Computed values

Ra2TeF2 in I4/mmm, no. 139, (100) facet, 4.4 Å thick film; HSE12s; electron affinity 1.52 eV
In3P2As in C2, no. 5, (100) facet, 12.6 Å thick film; HSEsol; electron affinity 3.85 eV
BiInSb2Te6 in Pm, no. 6; SevenNet-0+D3(BJ) (machine-learned potential); mean atomic volume 31.5 A^3/atom
ScPd7Ge2, (100) film, about 8 Å thick (on the ordered crystal's own axes), with Cu for the outermost Pd; PBEsol (remark: doubtful: the cells may differ in a second way, such as a distortion that only some of them made, so their differences needn't come from the stated change); minimum distance d_min from a substitution site to any atom in the rest of the slab 2.456 angstrom
Al8P7As in Amm2, no. 38, point defect Ga_Al (site 6 of 6), on 1 of 16 sublattice sites; HSE06 (remark: doubtful: it includes the strain energy of another functional's geometry); substitutional energy 0.45 eV
MgPdAuZn in F-43m, no. 216; r2SCAN; density of electronic states g(E) within roughly 0.2 eV on either side of the Fermi level 0.296 states/eV per atom; mean carrier speed at the Fermi energy 11.72 10⁵ m/s
nickel disulfide (NiS2) in Pnnm, no. 58, (100) facet, 4.5 Å thick film; PBEsol; surface energy 0.81 J/m2
MnHfF6 in Fm-3m, no. 225, point defect Nb_Hf, on 1 of 4 sublattice sites; r2SCAN; lattice constant a 8.196 angstrom; average distance from the impurity site to the 6 nearest atoms 1.987 angstrom; change in average atomic volume -0.471 %